First-principles data

Ta3LaO9 (P21/m, #11), conduction-band electrons / r2SCAN + spin-orbit coupling / Seebeck coefficient α for a doping density of 1e+18/cm³ at 300 K -520 μV/K / Seebeck coefficient α for a doping density of 1e+19/cm³ at 300 K -326 μV/K / Seebeck coefficient α for a doping density of 1e+20/cm³ at 300 K -164 μV/K / Seebeck coefficient α for a doping density of 1e+21/cm³ at 300 K -53 μV/K
NaCl-type TbAs, conduction-band electrons / r2SCAN + spin-orbit coupling (remark: The undoped crystal's own electrons and holes change the coefficient by 10 μV/K or more up to 10²⁰ per cm³ at 300 K, up to 10²¹ at 600 K and up to 10²¹ at 900 K, and the second set's often at heavier doping and lower temperature too. Those values hang on the overlap, and on giving electrons and holes the same relaxation time. r2SCAN can close a real gap. In the DFT code and without spin-orbit coupling, HSE06 gives these bands no gap) / Seebeck coefficient α for a doping density of 1e+18/cm³ at 300 K -7 μV/K / Seebeck coefficient α for a doping density of 1e+19/cm³ at 300 K -7 μV/K / Seebeck coefficient α for a doping density of 1e+20/cm³ at 300 K -9 μV/K / Seebeck coefficient α for a doping density of 1e+21/cm³ at 300 K -12 μV/K
Al5Mo (P6322, #182), free holes / r2SCAN + spin-orbit coupling (remark: The undoped crystal's own electrons and holes change the coefficient by 10 μV/K or more up to 10²¹ per cm³ at 300 K, up to 10²¹ at 600 K and up to 10²¹ at 900 K, and the second set's often at heavier doping and lower temperature too. Those values, of which some even have their sign reversed, hang on the overlap, and on giving electrons and holes the same relaxation time. HSE06 gives these bands no gap) / Seebeck coefficient α for a doping density of 1e+18/cm³ at 300 K 0 μV/K / Seebeck coefficient α for a doping density of 1e+19/cm³ at 300 K 0 μV/K / Seebeck coefficient α for a doping density of 1e+20/cm³ at 300 K 0 μV/K / Seebeck coefficient α for a doping density of 1e+21/cm³ at 300 K -1 μV/K
PbSe2O6 (P21/c, #14), free holes / r2SCAN + spin-orbit coupling / Seebeck coefficient α for a doping density of 1e+18/cm³ at 300 K 628 μV/K / Seebeck coefficient α for a doping density of 1e+19/cm³ at 300 K 430 μV/K / Seebeck coefficient α for a doping density of 1e+20/cm³ at 300 K 237 μV/K / Seebeck coefficient α for a doping density of 1e+21/cm³ at 300 K 75 μV/K
MgBa2B6O12 (R-3, #148), conduction-band electrons / HSE06 + spin-orbit coupling / Seebeck coefficient α for a doping density of 1e+18/cm³ at 300 K -415 μV/K / Seebeck coefficient α for a doping density of 1e+19/cm³ at 300 K -224 μV/K / Seebeck coefficient α for a doping density of 1e+20/cm³ at 300 K -74 μV/K / Seebeck coefficient α for a doping density of 1e+21/cm³ at 300 K -45 μV/K
C6H5O3PSn (Cc, #9), free holes / HSE06 + spin-orbit coupling (remark: The holes are so heavy that they may hop rather than move in bands, which the calculation assumes) / Seebeck coefficient α for a doping density of 1e+18/cm³ at 300 K 727 μV/K / Seebeck coefficient α for a doping density of 1e+19/cm³ at 300 K 529 μV/K / Seebeck coefficient α for a doping density of 1e+20/cm³ at 300 K 330 μV/K / Seebeck coefficient α for a doping density of 1e+21/cm³ at 300 K 136 μV/K
C6H4AgN5 (P-1), electrons / HSE06 + spin-orbit coupling (remark: The electrons are so heavy that they may hop rather than move in bands, which the calculation assumes) / Seebeck coefficient α for a doping density of 1e+18/cm³ at 300 K -700 μV/K / Seebeck coefficient α for a doping density of 1e+19/cm³ at 300 K -502 μV/K / Seebeck coefficient α for a doping density of 1e+20/cm³ at 300 K -305 μV/K / Seebeck coefficient α for a doping density of 1e+21/cm³ at 300 K -112 μV/K
Zn2TeSe (P3m1, #156), free holes / r2SCAN + spin-orbit coupling (remark: The undoped crystal's own electrons and holes change the coefficient by 10 μV/K or more up to 10¹⁸ per cm³ at 900 K, and the second set's often at heavier doping and lower temperature too. Those values hang on the gap, and on giving electrons and holes the same relaxation time. r2SCAN usually makes a gap too narrow. HSE06 gives these bands a gap of 1.21 eV) / Seebeck coefficient α for a doping density of 1e+18/cm³ at 300 K 387 μV/K / Seebeck coefficient α for a doping density of 1e+19/cm³ at 300 K 201 μV/K / Seebeck coefficient α for a doping density of 1e+20/cm³ at 300 K 74 μV/K / Seebeck coefficient α for a doping density of 1e+21/cm³ at 300 K 25 μV/K
B1 CsH, free holes / HSE06 + spin-orbit coupling / Seebeck coefficient α for a doping density of 1e+18/cm³ at 300 K 568 μV/K / Seebeck coefficient α for a doping density of 1e+19/cm³ at 300 K 371 μV/K / Seebeck coefficient α for a doping density of 1e+20/cm³ at 300 K 184 μV/K / Seebeck coefficient α for a doping density of 1e+21/cm³ at 300 K 57 μV/K
Cu2HgSiTeS3 (Cm), electrons / HSE06 + spin-orbit coupling / Seebeck coefficient α for a doping density of 1e+18/cm³ at 300 K -305 μV/K / Seebeck coefficient α for a doping density of 1e+19/cm³ at 300 K -148 μV/K / Seebeck coefficient α for a doping density of 1e+20/cm³ at 300 K -56 μV/K
chalcopyrite InAgSe2, conduction-band electrons / r2SCAN + spin-orbit coupling (remark: The undoped crystal's own electrons and holes change the coefficient by 10 μV/K or more up to 10¹⁸ per cm³ at 600 K and up to 10¹⁸ at 900 K, and the second set's often at heavier doping and lower temperature too. Those values hang on the gap, and on giving electrons and holes the same relaxation time. r2SCAN usually makes a gap too narrow. HSE06 gives these bands a gap of 0.90 eV) / Seebeck coefficient α for a doping density of 1e+18/cm³ at 300 K -164 μV/K / Seebeck coefficient α for a doping density of 1e+19/cm³ at 300 K -55 μV/K
GaPO3S (P1, #1), free holes / r2SCAN + spin-orbit coupling / Seebeck coefficient α for a doping density of 1e+18/cm³ at 300 K 714 μV/K / Seebeck coefficient α for a doping density of 1e+19/cm³ at 300 K 516 μV/K / Seebeck coefficient α for a doping density of 1e+20/cm³ at 300 K 319 μV/K / Seebeck coefficient α for a doping density of 1e+21/cm³ at 300 K 137 μV/K
Cr2ZrO8 (P-3m1), electrons / r2SCAN + spin-orbit coupling / Seebeck coefficient α for a doping density of 1e+18/cm³ at 300 K -612 μV/K / Seebeck coefficient α for a doping density of 1e+19/cm³ at 300 K -416 μV/K / Seebeck coefficient α for a doping density of 1e+20/cm³ at 300 K -230 μV/K / Seebeck coefficient α for a doping density of 1e+21/cm³ at 300 K -83 μV/K
RbCO2N5 (Cc, #9), conduction-band electrons / HSE06 + spin-orbit coupling (remark: The electrons are so heavy that they may hop rather than move in bands, which the calculation assumes) / Seebeck coefficient α for a doping density of 1e+18/cm³ at 300 K -792 μV/K / Seebeck coefficient α for a doping density of 1e+19/cm³ at 300 K -593 μV/K / Seebeck coefficient α for a doping density of 1e+20/cm³ at 300 K -394 μV/K / Seebeck coefficient α for a doping density of 1e+21/cm³ at 300 K -194 μV/K
MoLuO4Cl (P-1, #2), conduction-band electrons / r2SCAN + spin-orbit coupling / Seebeck coefficient α for a doping density of 1e+18/cm³ at 300 K -576 μV/K / Seebeck coefficient α for a doping density of 1e+19/cm³ at 300 K -379 μV/K / Seebeck coefficient α for a doping density of 1e+20/cm³ at 300 K -191 μV/K / Seebeck coefficient α for a doping density of 1e+21/cm³ at 300 K -58 μV/K
Mg2SrN2 (P-3m1, #164), conduction-band electrons / HSE06 + spin-orbit coupling / Seebeck coefficient α for a doping density of 1e+18/cm³ at 300 K -313 μV/K / Seebeck coefficient α for a doping density of 1e+19/cm³ at 300 K -148 μV/K / Seebeck coefficient α for a doping density of 1e+20/cm³ at 300 K -108 μV/K / Seebeck coefficient α for a doping density of 1e+21/cm³ at 300 K -40 μV/K